Computed values

O-site vacancy in amorphous quaternary In–Ga–Zn–O, In:Ga:Zn = 3:1:2, EF = EC, 24 sampled sites capable of trapping electrons by HISS (remark: a learned potential made the glass; not checked against measurements) => percentage of sites favoring the 0 charge state energetically 54 %, percentage of sites favoring the +2 charge state energetically 46 %